{"formula": "HfIn2MgO6", "sg": "No. 148", "xc": "optB88-vdW", "average electron effective mass [m₀]": 0.34}
{"formula": "HfZr3O8", "sg": "C222", "xc": "WC", "average electron effective mass [m₀]": 0.60}
{"formula": "TiSn2O4", "sg": "No. 135", "case": "+3% uniaxial strain along [110], other dimensions held", "xc": "PBEsol", "average electron effective mass [m₀]": 1.14}
{"formula": "PdS2Br6", "sg": "No. 2", "case": "at 4 GPa", "xc": "TASK", "average electron effective mass [m₀]": 0.54}
{"formula": "WHfO5", "sg": "No. 12", "case": "-0.5% uniaxial strain along [001]", "xc": "PBEsol", "remark": "doubtful", "average electron effective mass [m₀]": 1.29}
{"formula": "Al5N3O3", "sg": "No. 25", "xc": "HLE16", "average electron effective mass [m₀]": 0.43}
{"formula": "Cd3PbSeTe3", "sg": "No. 25", "xc": "PBEsol", "average electron effective mass [m₀]": 0.25}
{"formula": "CO2", "sg": "No. 136", "xc": "mBEEF", "average electron effective mass [m₀]": 0.71}